{"formula": "CaAg₆Ge₂", "sg": "P4/mmm, no. 123", "xc": "MACE-MPA-0 (machine-learned potential)", "formation energy [eV per atom]": -0.16}
{"formula": "La₃In₂Ga", "sg": "P-3m1, no. 164", "case": "+1.6% biaxial strain in the (11-20) plane, other dimensions held", "xc": "r2SCAN", "density of states within about 0.2 eV of the Fermi level [states/eV per atom]": 0.482, "energy relative to the unstrained cell [meV/atom]": 5.879, "mean in-plane stress, positive in tension [GPa]": 1.885}